{"compound": "pristine TiN(100)", "system": "dicarbonyl(cyclopentadienyl)(ethyl)ruthenium adsorbed on a full inhibitor layer of acetic acid (bound by AcOH → C2H3O2* + ½ H2; 5.6 per nm²), 1.78 nm² cell", "method": "r²SCAN+rVV10", "min. d(H···H) between adsorbate and inhibitor [Å]": 2.20, "z-position of the precursor Ru relative to the top heavy atom of the undisturbed layer [Å]": 3.5, "total Bader charge of the adsorbed molecule [e]": 0.00}
{"compound": "clean Ru(0001)", "system": "(cyclopentadienyl)tris(dimethylamido)hafnium adsorbed on a full inhibitor layer of octylphosphonic acid (bound by OctPO3H2 → PC8H18O3* + ½ H2; 5.7 per nm²), 1.57 nm² cell", "method": "r²SCAN+rVV10", "min. d(H···H) between adsorbate and inhibitor [Å]": 2.16, "z-position of the precursor Hf relative to the top heavy atom of the undisturbed layer [Å]": 3.5, "total Bader charge of the adsorbed molecule [e]": 0.01}
{"compound": "clean W(110)", "system": "tetrakis(dimethylamido)hafnium adsorbed on a full inhibitor layer of (3-aminopropyl)triethoxysilane (bound by APTES → SiC7H18NO2* + C2H5O*; 1.3 per nm²), 1.48 nm² cell", "method": "r²SCAN+rVV10", "remark": "the reference layer relaxed to a lower form", "min. d(H···H) between adsorbate and inhibitor [Å]": 2.20, "z-position of the precursor Hf relative to the top heavy atom of the undisturbed layer [Å]": 2.2, "total Bader charge of the adsorbed molecule [e]": 0.01}
{"compound": "clean Cu(111)", "system": "bis(diethylamino)silane adsorbed on a full inhibitor layer of butanethiol (bound by BuSH → C4H9S* + ½ H2; 6.1 per nm²), 1.48 nm² cell", "method": "r²SCAN+rVV10", "min. d(H···H) between adsorbate and inhibitor [Å]": 2.23, "z-position of the precursor Si relative to the top heavy atom of the undisturbed layer [Å]": 5.0, "total Bader charge of the adsorbed molecule [e]": 0.00}
{"compound": "a-Si3N4 surface bearing 4.3 NH2 groups and 4.3 NH groups per nm²", "system": "(cyclopentadienyl)tris(dimethylamido)hafnium adsorbed on a full inhibitor layer of octylphosphonic acid (bound by OctPO3H2 + NH2* → PC8H18O3* + NH3; 4.3 per nm²), less one molecule per cell,, 1.16 nm² cell", "method": "r²SCAN+rVV10", "remark": "one patch of a glass that a learned potential made; the reference layer relaxed to a lower form; the slab has a lower form", "min. d(H···H) between adsorbate and inhibitor [Å]": 2.13, "z-position of the precursor Hf relative to the top heavy atom of the undisturbed layer [Å]": 2.2, "total Bader charge of the adsorbed molecule [e]": 0.02}
{"compound": "bare Co(0001)", "system": "dicarbonyl(cyclopentadienyl)cobalt adsorbed on a full inhibitor layer of butanethiol (bound by BuSH → C4H9S* + ½ H2; 6.1 per nm²), 1.47 nm² cell", "method": "r²SCAN+rVV10", "min. d(H···H) between adsorbate and inhibitor [Å]": 2.35, "z-position of the precursor Co relative to the top heavy atom of the undisturbed layer [Å]": 3.4, "total Bader charge of the adsorbed molecule [e]": 0.00}
{"compound": "model Ru native oxide: disordered RuO2 overlayer on Ru(0001), 3.8 OH per nm²", "system": "bis(ethylcyclopentadienyl)ruthenium adsorbed on a full inhibitor layer of butanethiol (bound by BuSH + OH* → C4H9S* + H2O; 3.8 per nm²), less one molecule per cell,, 1.57 nm² cell", "method": "r²SCAN+rVV10", "remark": "one patch of a glass that a learned potential made; the reference layer relaxed to a lower form", "min. d(H···H) between adsorbate and inhibitor [Å]": 2.05, "z-position of the precursor Ru relative to the top heavy atom of the undisturbed layer [Å]": 0.2, "total Bader charge of the adsorbed molecule [e]": 0.02}
{"compound": "wurtzite CoO(0001) with 5.7 bridging OH per nm² (a model of cobalt's native oxide)", "system": "tricarbonyl(trimethylenemethane)ruthenium adsorbed on a full inhibitor layer of butanethiol (bound by BuSH + OH* → C4H9S* + H2O; 5.7 per nm²), 1.40 nm² cell", "method": "r²SCAN+rVV10", "min. d(H···H) between adsorbate and inhibitor [Å]": 2.36, "z-position of the precursor Ru relative to the top heavy atom of the undisturbed layer [Å]": 3.7, "total Bader charge of the adsorbed molecule [e]": -0.01}
{"compound": "amorphous HfO2 with 6.7 OH per nm²", "system": "(cyclopentadienyl)tris(dimethylamido)hafnium adsorbed on a full inhibitor layer of 1-hexyne (bound by BuCCH + OH* → C6H9* + H2O; 5.0 per nm²), 1.19 nm² cell", "method": "r²SCAN+rVV10", "remark": "one patch of a glass that a learned potential made", "min. d(H···H) between adsorbate and inhibitor [Å]": 2.18, "z-position of the precursor Hf relative to the top heavy atom of the undisturbed layer [Å]": 0.7, "total Bader charge of the adsorbed molecule [e]": 0.01}
{"compound": "bare cubic TaN(100), distorted", "system": "pentakis(dimethylamido)tantalum adsorbed on a full inhibitor layer of aniline (bound by aniline → C6H6N* + ½ H2; 3.9 per nm²), less one molecule per cell,, 1.54 nm² cell", "method": "r²SCAN+rVV10", "remark": "the ideal slab's distortion is peculiar to this cell", "min. d(H···H) between adsorbate and inhibitor [Å]": 2.04, "z-position of the precursor Ta relative to the top heavy atom of the undisturbed layer [Å]": 1.9, "total Bader charge of the adsorbed molecule [e]": -0.03}